Task: estimate the r²SCAN result for tetragonal SrCuSn<sub>3</sub> in I4mm.
Answer: reflectivity for light of wavelength 450 nm 62 %, reflectivity for light of wavelength 550 nm 59 %, reflectivity for light of wavelength 633 nm 59 % and reflectivity for light of wavelength 650 nm 59 %

Task: estimate the r2SCAN+rVV10 result for orthorhombic Rb<sub>2</sub>SnTe<sub>2</sub> in Cmc2<sub>1</sub>.
Answer: theoretical E<sub>g</sub> 1.33 eV

Q: What does r²SCAN give for Ba6AgAu2N in R3?
A: The Ag-site V<sub>zz</sub> is -1.10 ×10²¹ V/m², the EFG asymmetry parameter η at the Ag site is 0.00, the N-site V<sub>zz</sub> is -0.32 ×10²¹ V/m², the EFG asymmetry parameter η at the N site is 0.00, the N quadrupolar coupling constant C<sub>Q</sub> (absolute value) is 0.157 MHz and the N NQR frequency ν<sub>NQR</sub> (highest line) is 0.118 MHz.

Task: estimate the r2SCAN+rVV10 result for monoclinic tantalum(IV) selenide in C2/m.
Answer: partial DOS of Ta 5d states at E<sub>F</sub> per eV and Ta atom 0.83 and partial DOS of Se 4p states at E<sub>F</sub> per eV and Se atom 0.17

Task: estimate the r²SCAN result for trigonal LaTiTeO<sub>6</sub> in P312.
Answer: maximum sphere-projected spin moment 0.20 Bohr magnetons

Task: estimate the HSE06 result for triclinic CuCm<sub>2</sub>(SO<sub>4</sub>)<sub>2</sub>(TeO<sub>3</sub>)<sub>2</sub> in P-1.
Answer: theoretical E<sub>g</sub> 4.36 eV

Q: What does r²SCAN give for tetragonal La<sub>2</sub>Ir<sub>4</sub>As<sub>3</sub>P in P-4m2?
A: The plasma frequency is 3.29 eV, the root mean square (RMS) electron velocity on the Fermi surface is 4.47 ×10⁵ m/s, the electrical resistivity times electron MFP is 21.4 ×10⁻¹⁶ Ω m², the lowest free-carrier plasma energy is 2.44 eV, the largest principal plasma frequency is 3.65 eV and the resistivity–mean free path product along the best axis is 17.4 ×10⁻¹⁶ Ω m².

Q: What does r²SCAN give for D03 PrMg<sub>3</sub>?
A: The average QTAIM atomic volume of Pr is 30.6 Å³ and the average QTAIM atomic volume of Mg is 24.0 Å³.

Experiment gives BaTiO3 (P4mm) a refractive index of 2.49 (at 514 nm) and an electronic permittivity of 5.76 (square of refractive index). Experiment gives BaTiO3 (tetragonal, P4mm) a size of the birefringence of 0.055 (single crystal, at 589 nm, 298 K, optically negative, nc < na).
Q: What does r2SCAN shifted to the HSE06 gap give for orthorhombic barium metatitanate in C222<sub>1</sub>?
A: The static refractive index n(0) is 2.19, the optical dielectric constant is 4.79, the 589 nm refractive index is 2.26, the long-wavelength Δn is 0.062, the birefringence value (Δn) at λ = 589 nm is 0.074 and the Abbe value is 22.

Q: What does r²SCAN give for rhombohedral Rb<sub>2</sub>Mg<sub>3</sub>ScF<sub>12</sub> in R-3m?
A: The DOS at the Fermi level is 0.47 per eV per atom.

Task: estimate the HSE06 result for orthorhombic CsPtNpS<sub>3</sub> in Cmcm.
Answer: theoretical E<sub>g</sub> 0.00 eV

Task: estimate the r2SCAN+U shifted to the HSE06 gap result for monoclinic Li<sub>3</sub>Ni<sub>3</sub>O<sub>3</sub>F<sub>5</sub> in Cm.
Answer: n (λ = 589 nm, E at 55° to a) 1.73, refractive index (589 nm, 21° from c) 2.23 and refractive index along the b axis at 589 nm 2.69

Task: estimate the r2SCAN+U+rVV10 result for hexagonal Cu<sub>3</sub>BrCl<sub>3</sub> in P6<sub>3</sub>/m.
Answer: average QTAIM atomic volume of Cu 14.3 Å³, average QTAIM atomic volume of Br 32.2 Å³ and average QTAIM atomic volume of Cl 28.5 Å³

Task: estimate the r²SCAN result for rhombohedral Mg<sub>3</sub>ZrRh<sub>4</sub> in R-3m.
Answer: formation energy per atom -0.70 eV atom⁻¹

Q: What does r²SCAN give for orthorhombic ScNiIn<sub>2</sub> in Cmcm?
A: The theoretical E<sub>g</sub> is 0.00 eV.

Q: What does r²SCAN give for Mn6Fe7 in R-3m?
A: The shear modulus is 83.2 GPa, the Young's modulus is 202 GPa, the ν is 0.21, the ρ is 7.17 g/cm³, the bulk modulus B is 117 GPa and the universal anisotropy index A^U is 0.28.

Q: What does r²SCAN give for Cu2MnAlSe4 in I-4?
A: The bulk elastic modulus is 66 GPa.

Q: What does r²SCAN give for tetragonal SrGa<sub>2</sub>Al<sub>2</sub> in I4/mmm?
A: The bulk elastic modulus is 61 GPa.

Q: What does r2SCAN+rVV10 give for cubic Sn<sub>4</sub>BiSb<sub>3</sub> in Pm-3m?
A: The interband contribution to ε<sub>2</sub> at 0.5 eV is 6.7, the interband contribution to ε<sub>2</sub> at 0.75 eV is 27, the interband contribution to ε<sub>2</sub> at 1 eV is 113, the interband contribution to ε<sub>2</sub> at 1.25 eV is 57, the interband contribution to ε<sub>2</sub> at 1.5 eV is 50 and the interband contribution to ε<sub>2</sub> at 2 eV is 19.

Q: What does r²SCAN give for tetragonal La<sub>2</sub>Cu<sub>4</sub>SnGe<sub>3</sub> in P-4m2?
A: The average QTAIM atomic volume of La is 21.9 Å³, the average QTAIM atomic volume of Cu is 15.3 Å³, the average QTAIM atomic volume of Sn is 22.4 Å³ and the average QTAIM atomic volume of Ge is 20.6 Å³.

Task: estimate the r²SCAN result for rhombohedral Mn<sub>2</sub>GaCr<sub>3</sub>Se<sub>8</sub> in R-3m.
Answer: bulk elastic modulus 72 GPa

Task: estimate the r²SCAN result for Zr6C4As in Cmcm.
Answer: As-site V<sub>zz</sub> -7.75 ×10²¹ V/m², EFG asymmetry parameter η at the As site 0.53, As quadrupolar coupling constant C<sub>Q</sub> (absolute value) 58.3 MHz and As NQR frequency ν<sub>NQR</sub> (highest line) 30.5 MHz

Q: What does r²SCAN give for trigonal CsFeAlH<sub>6</sub> in P312?
A: The ⟨q<sub>Bader</sub>⟩(Cs) is 0.81 e, the ⟨q<sub>Bader</sub>⟩(Fe) is 0.43 e, the ⟨q<sub>Bader</sub>⟩(Al) is 2.36 e and the ⟨q<sub>Bader</sub>⟩(H) is -0.60 e.

Q: What does r²SCAN give for orthorhombic HfZr<sub>2</sub>NiIr<sub>2</sub>Ga<sub>3</sub> in Amm2?
A: The mean interband ε″ (800–2500 nm) is 28.